We ran r2SCAN+rVV10 fit to orders, Monte Carlo on CrK₂Se₃ (space group C2/c) and found that its Curie temperature by the fit to orders is 60 K.

We ran r2SCAN+U fit to orders, Monte Carlo on FeNiLa₂O₆ (space group P2₁/c) and found that its Curie temperature by the fit to orders is 349 K.